Simulation summary

hydroxylated hexagonal La$_{2}$O$_{3}$(0001) (10.0 OH/nm²), surface O atom (bonded to H and 3 La; 0.3 Å below the adsorbate-free surface's top heavy atom) beside the adsorbed product of the step O-H* + TaCl5 → O-TaCl4* + HCl, coverage 0.83 × 10¹⁴ cm⁻²
functional: r²SCAN+rVV10
remark: one of several forms of this termination; the surface is metastable, as it has a lower form; the product may have lower forms
bond length O-H: 0.96 Å
shortest bond length O-La: 2.49 Å
longest bond length O-La: 2.92 Å

a-HfO$_{2}$ with OH coverage of 6.7 nm⁻², surface O atom (bonded to H and Hf, and to Hf of the adsorbate; 0.1 Å above the adsorbate-free surface's top heavy atom) beside reacted Hf(NEtMe)4 (turned into C12H33HfN4 (with H from the slab, on O)), coverage 0.42 × 10¹⁴ cm⁻²
functional: r²SCAN+rVV10
remark: one small patch, and a learned potential made the glass; other products may be lower
bond length O-H: 0.96 Å
bond length O-Hf: 2.10 Å
bond length O-Hf (to the adsorbate): 2.29 Å

am-SiO$_{2}$ with a surface concentration of 4.1 Si-CH$_{3}$ moieties per nm², O atom (bonded to H, and to Si of the surface) of intact adsorbed OH, coverage 0.69 × 10¹⁴ cm⁻²
functional: r²SCAN+rVV10
remark: one small patch, and a learned potential made the glass; at best metastable, as a reacted form is lower; a bond of the surface opens
bond length O-H: 0.96 Å
bond length O-Si (to the surface): 1.63 Å
height above the adsorbate-free surface's top heavy atom: 0.3 Å